Computed values

Crystal	Space group	System	Functional	Volume [Å³/atom]
GaAl2Sb3	I-4m2	at 1.5 GPa	MS0	28.8